Calculated properties

TiW₂Al₉ in Fmmm
functional: OFR2
remark: doubtful: it includes the strain energy of another functional's geometry
E_mix (ref. TiAl₃ and WAl₃, both I4/mmm): -37.35 meV/atom